## tetragonal SnHgRb2Se4 (I-42m, No. 121)
r²SCAN + SOC results
spin-orbit-induced spin splitting in the valence band: 0.00 meV
spin-splitting coefficient αVB: 0.05 eV Å
conduction-band spin splitting Δc: 0.00 meV

## tetragonal Th3Ge2 (P4/mbm, No. 127)
r²SCAN results
theoretical energy gap: 0.00 eV

## monoclinic ScCuTlSe3 (P21/m, No. 11)
r²SCAN+rVV10 results
average volume of thallium atoms by Bader partitioning: 28.7 Å3
average volume of copper atoms by Bader partitioning: 13.0 Å3
average volume of scandium atoms by Bader partitioning: 10.6 Å3
average volume of selenium atoms by Bader partitioning: 30.5 Å3

## orthorhombic SnIr2Mg2 (Immm, No. 71)
r²SCAN results
average volume of magnesium atoms by Bader partitioning: 5.9 Å3
average volume of iridium atoms by Bader partitioning: 29.2 Å3
average volume of tin atoms by Bader partitioning: 20.6 Å3

## hexagonal Sn4Rh6Sc (P-6m2, No. 187)
r²SCAN results
real relative permittivity (n² − k²) at 633 nm: -1.8
dielectric loss factor ε″ at 633 nm wavelength: 20

## monoclinic PuLa2Cs3Te6 (C2/m, No. 12)
r²SCAN+rVV10 results
magnetic moment per atom: 0.42 Bohr magnetons per atom

## LaMgNiGa2 (Imm2)
r²SCAN results
Drude plasma frequency: 4.25 eV
RMS Fermi velocity: 4.92 ×10⁵ m/s
bulk resistivity × electron mean free path: 14.2 ×10⁻¹⁶ Ω m²
ωp,min: 4.24 eV
maximum Drude plasma frequency: 4.26 eV
figure of merit ρλ along the optimal transport axis: 12.9 ×10⁻¹⁶ Ω m²

## monoclinic PbMgS2O8 (C2/m, No. 12)
r²SCAN results
r2SCAN Eg w/o SOC: 5.26 eV

## tetragonal Ni2SrAs2 (P4/nmm, No. 129)
r²SCAN results
main component Vzz of the EFG tensor at Sr: 0.68 ×10²¹ V/m²
asymmetry parameter η of the Sr EFG tensor: 0.00
abs(CQ) for Sr: 5.01 MHz
highest-frequency Sr NQR line: 0.836 MHz

## C16H21NO2 (P21)
r²SCAN+rVV10 results
theoretical energy gap: 3.80 eV

## hexagonal AgS (P63/mmc, No. 194)
r²SCAN results
real relative permittivity (n² − k²) at 633 nm: 4.3
dielectric loss factor ε″ at 633 nm wavelength: 3.5

## monoclinic C14H14Br2NbO4 (C2/c, No. 15)
r²SCAN+rVV10 results
abs(CQ) for Br: 218 MHz
highest-frequency Br NQR line: 110 MHz

## tetragonal Sn3PtMg4 (P4/mmm, No. 123)
r²SCAN results
V/N: 21.4 A^3/atom

## MgZr2N (R3m)
r²SCAN results
zirconium 4d density of states at the Fermi energy per eV per zirconium atom: 0.87
nitrogen 2p density of states at the Fermi energy per eV per nitrogen atom: 0.089

## Cs8Ta6O19 (I4/m)
HSE06 results
theoretical smallest valence-to-conduction band separation at the same k-point: 5.03 eV
theoretical band gap including spin-orbit coupling: 5.02 eV
theoretical spin-orbit-corrected direct band-gap energy: 5.02 eV

## Ba2CaCuV2F14 (C2/c)
r²SCAN+U results
energy separation to the next valence band of the same spin: 0.00 eV
splitting between the highest spin-up and highest spin-down valence states: 1.61 eV